Calculated properties

formula, symmetry, theory, calculated band gap Eg [eV]
Zn2MoHf2, "Cmmm, No. 65", DFT (r2SCAN), 0.0